When a Zn atom (bonded to 4 O; 3.72 Å from the defect) at an O vacancy with one H 2.8 Å away (charge -1; as H on metal; the missing O was bonded to 3 Ga; the metals nearest to the vacant site are Ga at 1.5 Å, Ga at 1.6 Å, Ga at 2.5 Å, Zn at 3.3 Å and Zn at 3.7 Å) in amorphous Ga-Zn-O with Ga:Zn = 1:2 is calculated with LAK on r2SCAN geometries (remark: such values missed their lab check; a learned potential made the glass; metals trap two of the electrons, and in HSE06 such forms are almost never as stable as charge +1), the QCC C_Q for Zn-67 is 21.3 MHz.